According to r²SCAN, ErSF in No. 129 has a compression modulus of 121 GPa.
At the r2SCAN+U level, LaFe$_3$(BO$_3$)$_4$ (lanthanum iron borate) in No. 155 shows a calculated direct band gap of 2.63 eV.